According to GGA-PBE, ordered HfGe0.5Si0.5O4 (I-4) has a me* of 1.23 mₑ.

According to GGA-PBE, NaCa2Nb3O10 (P4/mmm) has a me* of 0.47 mₑ.

At the GGA-PBEsol level, 24R-ZnS (+2% uniaxial strain along [0001], other dimensions held) shows a me* of 0.17 mₑ. In experiments on unstrained ZnS (phase not stated), the electron mass is 0.28 m_e (300 K).

At the GGA-PBE level, CaAs2O6 (P-31m) shows a me* of 0.46 mₑ.

At the r²SCAN level, cinnabar (HgS) (P3221) (-3% biaxial strain in the (0001) plane) shows a me* of 0.53 mₑ. As measured, unstrained HgS (zinc blende, F-43m) has an electron mass of 0.05 m_e.

According to revPBE+D3(BJ), ordered Ge0.5Si0.5O2 (P2_1) (+1.6% biaxial strain in the (001) plane) has a me* of 0.66 mₑ.

At the PBE+D3 level, cubic AlLaO3 (Pm-3m) (+1.5% uniaxial strain along [110]) shows a me* of 0.55 mₑ.

According to r²SCAN, Lu2La2N3F3 (Pm) has a me* of 0.78 mₑ.

At the optB88-vdW level, ordered Al0.25In0.75P (P-43m) (-1% uniaxial strain along [110]) shows a me* of 0.10 mₑ.

According to WC, ordered InP0.8As0.2 (I-4) has a me* of 0.03 mₑ.

According to PW91, BaFCl (P4/nmm) has a me* of 0.57 mₑ.

According to GGA-PBEsol, ordered Sn0.2Si0.8C (Imm2) (+1% biaxial strain in the (001) plane, other dimensions held) (remark: doubtful) has a me* of 0.29 mₑ.

At the LDA level, Al5GaSb6 (P3m1) shows a me* of 0.08 mₑ.

According to PBE+D3(BJ), ordered GaTe0.25Se0.75 (P2/m) (+1.5% biaxial strain in the (001) plane) (remark: doubtful: the gap is so narrow that the bands may be inverted) has a me* of 0.08 mₑ.

According to r2SCAN+D3(BJ), Al3B3N5P (P3m1) has a me* of 0.31 mₑ.

At the GGA-PBE level, SnZrPb2O6 (P4/mmm) (at 9 GPa) shows a me* of 0.28 mₑ.